First-principles data

Task: estimate the HSE06 on r²SCAN geometries result for an In atom (bonded to 5 O; 3.81 Å from the defect) at an O vacancy (charge +2; the missing O was bonded to 2 In, 1 Ga and 1 Zn; nearest metals Zn at 2.1 Å, In at 2.4 Å, Ga at 2.5 Å, In at 2.7 Å and Zn at 3.3 Å) in amorphous In-Ga-Zn oxide (In:Ga:Zn = 3:1:1) (remark: such values missed their lab check, which had only other elements; a learned potential made the glass; includes a lasting rearrangement of the glass).
Answer: nuclear quadrupole interaction constant C_Q(¹¹⁵In) 164 MHz